First-principles data

Calculations on Bi incorporated on the Fe sublattice (next to 8 Fe) in Fe11Si5 [#221] (1/22 substitution) with GGA-PBEsol yield a density of states within about 0.4 eV of the Fermi level of 0.710 states/eV per atom, a spin polarisation near the Fermi level of 35.56 %, a net spin moment of the cell of 21.15 μB and a largest spin moment on one atom of 2.657 μB.
With r²SCAN, we obtain for neutral antisite Mo on the W sublattice (site 2 of 2) in NbW4MoC6 [#187] (48-site supercell) a density of states within about 0.4 eV of the Fermi level of 0.265 states/eV per atom.
With r2SCAN+rVV10, we obtain for a neutral Zn vacancy (site 2 of 3) in SrMg2Zn9 [C2/m] (36-atom cell) a density of states within about 0.4 eV of the Fermi level of 0.281 states/eV per atom.
Calculations on Br substituting for N (site 2 of 2) in Al8C3N4 [R-3m] (25% Br) with GGA-PBEsol yield a density of states within about 0.4 eV of the Fermi level of 0.120 states/eV per atom.
With DFT-LDA, we obtain for Ba2Mg17 [R-3m] a density of states within about 0.4 eV of the Fermi level of 0.528 states/eV per atom.
With rev-vdW-DF2, we obtain for Nb2AlC MAX phase [#194] a density of states within about 0.4 eV of the Fermi level of 0.362 states/eV per atom.
With DFT-LDA, we obtain for PdAu7 [#225] a density of states within about 0.4 eV of the Fermi level of 0.313 states/eV per atom.
Calculations on Si incorporated on the Sb sublattice in Ba2MgSbO6 [#225] (1/4 substitution) with r²SCAN (remark: doubtful: the average over energy may be far from the value at the Fermi level itself, and can even change the other way) yield a density of states within about 0.4 eV of the Fermi level of 0.606 states/eV per atom.
Calculations on Nb incorporated on the Np sublattice in NpAl3 [#221] (1/8 substitution) with r²SCAN (remark: not the ground state) yield a density of states within about 0.4 eV of the Fermi level of 0.820 states/eV per atom, a spin polarisation near the Fermi level of 49.67 %, a net spin moment of the cell of 27.05 μB and a largest spin moment on one atom of 3.465 μB.
Calculations on Zr substituting for Hf (6-fold site) in Hf2Rh [Fd-3m] (1 in 16) with optB88-vdW yield a density of states within about 0.4 eV of the Fermi level of 0.917 states/eV per atom.
Calculations on a neutral Au vacancy in BaAu3Si [R3] (35-atom cell) with HSE yield a density of states within about 0.4 eV of the Fermi level of 0.276 states/eV per atom.
With HSE06+D3(BJ), we obtain for MoReS3Se [#10] a density of states within about 0.4 eV of the Fermi level of 0.333 states/eV per atom.
Calculations on Ge incorporated on the Si sublattice in Ti4Si2CN [#164] (1/8 substitution) with HSE yield a density of states within about 0.4 eV of the Fermi level of 0.325 states/eV per atom.
Calculations on Hf incorporated on the Ti sublattice in TiTa4NbC6 [#25] (1/4 substitution) with GGA-PBEsol yield a density of states within about 0.4 eV of the Fermi level of 0.316 states/eV per atom.
Calculations on the (110) surface of Y3AlN [Cmcm] (6.8 Å film) with r²SCAN yield a density of states within about 0.4 eV of the Fermi level of 0.714 states/eV per atom.
With vdW-DF-cx, we obtain for a neutral Si vacancy in YRuSi [P4/nmm] (24-atom cell) a density of states within about 0.4 eV of the Fermi level of 0.751 states/eV per atom.
With r²SCAN, we obtain for Zr incorporated on the Ta sublattice in TaRh [#11] (1/16 substitution) a density of states within about 0.4 eV of the Fermi level of 0.665 states/eV per atom.
With r2SCAN+SOC, we obtain for Cs2NbClI5 [#107] a density of states within about 0.4 eV of the Fermi level of 0.744 states/eV per atom.
With HSE, we obtain for neutral antisite Sn on the Ge sublattice in SnGeTe3 [#162] (30-site supercell) a density of states within about 0.4 eV of the Fermi level of 0.285 states/eV per atom.
With r²SCAN, we obtain for SrCa2Zn2Si2 [#166] a density of states within about 0.4 eV of the Fermi level of 0.393 states/eV per atom.
With GGA-PBEsol, we obtain for a neutral O-site vacancy in copper aluminate spinel (28-site supercell) a density of states within about 0.4 eV of the Fermi level of 0.454 states/eV per atom, a spin polarisation near the Fermi level of -61.29 %, a net spin moment of the cell of 2 μB and a largest spin moment on one atom of 0.446 μB.
With HSE, we obtain for Ag4Zn [#12] a density of states within about 0.4 eV of the Fermi level of 0.231 states/eV per atom.
With HISS, we obtain for Ti4WCo3 [#123] a density of states within about 0.4 eV of the Fermi level of 0.562 states/eV per atom.
Calculations on Pt incorporated on the Fe sublattice (14-fold site) in Fe4Al3B2 [#123] (1/16 substitution) with GGA-PBEsol yield a density of states within about 0.4 eV of the Fermi level of 0.457 states/eV per atom.